Simulation summary

With DFT (LDA), we obtain for NbMoSSe3 (P3m1) a cell volume per atom of 19.3 Å³/atom.